β-NaFeO2-type magnesium silicon nitride, (110) face
functional: LDA
remark: may be polar
surface energy: 2.49 J/m2

CuHg₂InSe₄ (Cm, monoclinic)
functional: r²SCAN+rVV10
magnetic moment: 0.00 μB/atom